Simulation summary

Bi2NiCoO6 [No. 107] by r2SCAN+U -> formation enthalpy -1.1 eV atom⁻¹
NaAgS [No. 70] by HSE06 -> calculated band gap 3.0 eV
K2U3O10 [No. 139] by r2SCAN+U -> magnetic moment 0.0 μB/atom
lanthanum borate [No. 221] by r2SCAN -> ρ_calc 7.00 g/cm³, signed distance to the hull of all other phases (positive above) 964 meV/atom, E_coh per atom 6.11 eV atom⁻¹ [experiment: LaBO3 (high-temperature monoclinic, P21/m): density 5.06 g/cm³ (directly measured density)]
Cs3Lu5Sb6 [F222] by r2SCAN+rVV10 -> formation enthalpy -0.8 eV atom⁻¹
Rb2NaLiO2 [No. 129] by r2SCAN -> signed distance to the hull of all other phases (positive above) 39 meV/atom
LiCuCr2Se4 [No. 160] by r2SCAN+rVV10 -> ρ_calc 5.49 g/cm³, signed distance to the hull of all other phases (positive above) 31 meV/atom, E_coh per atom 3.85 eV atom⁻¹
Ho2CuGe4O12 [No. 2] by PBE (remark: 4f moments left out) -> highest magnetic moment on any atom 0.63 μ_B, saturation magnetization 0.00 T, E(lowest non-FM order) − E(FM) -1 meV per magnetic atom
ThRhAl2 [No. 63] by r2SCAN -> ρ_calc 8.20 g/cm³, signed distance to the hull of all other phases (positive above) 44 meV/atom, E_coh per atom 5.45 eV atom⁻¹, total density of states (TDOS) at EF 0.62 per eV per atom
W3ReSi8 [No. 123] by r2SCAN -> bulk modulus B0 237 GPa
WICl2 [No. 5] by r2SCAN+U+rVV10 -> formation enthalpy -0.7 eV atom⁻¹
Zn2BeMoN4 [Pmn21] by HSE06 -> calculated band gap 3.4 eV
palmierite-type Ba3Nb2O8 [No. 166] by r2SCAN+rVV10 -> magnetic moment 0.0 μB/atom
Tl2AgSbSe4 [C2/c] by r2SCAN+rVV10 -> G 16 GPa, modulus of elasticity in tension 43 GPa
LuRhO3 [No. 62] by G0W0 from r2SCAN -> offset of the lowest direct bandgap above the fundamental bandgap in one-shot GW before excitonic corrections 0.04 eV
CePd3Ga2 [No. 191] by PBE -> ρ_calc 8.99 g/cm³, signed distance to the hull of all other phases (positive above) 42 meV/atom, E_coh per atom 4.18 eV atom⁻¹, total density of states (TDOS) at EF 1.93 per eV per atom
LaGdI6 [R-3] by r2SCAN+rVV10 -> ρ_calc 4.59 g/cm³, signed distance to the hull of all other phases (positive above) 104 meV/atom, E_coh per atom 3.73 eV atom⁻¹
LiCuMgS2 [No. 156] by PBEsol -> cell volume per atom 15 Å^3/atom
lead fluoride [No. 139] by PBE -> formation enthalpy -2.1 eV atom⁻¹ [experiment: PbF2 (orthorhombic, Pnma): formation enthalpy -664 kJ/mol]
SrNiSi [P4/nmm] by r2SCAN+rVV10 -> cell volume per atom 23 Å^3/atom
rosiaite-type nickel antimonate [No. 162] by r2SCAN -> cell volume per atom 11 Å^3/atom
BaReO3 [Pn-3] by r2SCAN -> formation enthalpy -2.2 eV atom⁻¹
Na2CuBe3P3 [No. 63] by r2SCAN+rVV10 -> bulk modulus B0 53 GPa
Na5Bi3O10 [No. 12] by r2SCAN -> cell volume per atom 14 Å^3/atom